Computed values

## a free-standing (101) film of 6 cation layers cut from tetragonal (P42/nmc) HfO2, indexed on a 3.6 × 3.6 × 5.2 Å cell, bare, doped with 2 La for Hf and 1 O vacancy per 45 Å² cell, dopants in the outermost cation layer
one-shot HSE06 on r2SCAN+rVV10 orbitals and geometries results
remark: not checked against measurements; the doped film is only metastable
solution energy E_sol of La from hexagonal La2O3, with release of monoclinic HfO2: -1.199 eV per La